Calculations on a surface Ta atom (bonded to 5 N, and to Cl of the adsorbate; 0.6 Å below the adsorbate-free surface's top heavy atom) beside reacted Cl2 (split into 2 × Cl (on Ta)) on bare cubic TaN(100), distorted (coverage 0.65 per nm²) with r²SCAN ΔSCF on r²SCAN+rVV10 geometries (remark: its lab check passed, but had no case like this; the thin slab distorts; the surface is metastable, as it has a lower form; the slab is probably too thin, so it may be 0.4 eV off; other products may be lower) yield a binding energy offset of the tantalum 4f7/2 photoemission peak from the substrate's own peak of -0.25 eV, a ΔBE_initial(Ta 4f7/2) vs. substrate peak of -0.31 eV and a relaxation contribution to the Ta 4f7/2 chemical shift with respect to the substrate peak of 0.06 eV.

Calculations on a Ta atom (in CH3Cl3Ta; bonded to C and 3 Cl, and to 2 O of the surface) of the adsorbed product of the step O-TaCl4* + AlMe3 → O-TaMeCl3* + AlMe2Cl (earlier: TaCl5 binds at O-H and loses Cl as HCl) on (101) face of alpha-cristobalite SiO2 carrying 4.9 hydroxyls per square nanometre as single silanols (surface coverage 0.61 nm⁻²) with PBEsol ΔSCF on r²SCAN+rVV10 geometries (remark: not checked against measurements; the product may have lower forms; less sure for a transition metal in a compound) yield a ΔEB(Ta 4f7/2) relative to Ta bound to 5 Cl in TaCl5(g) of -1.03 eV.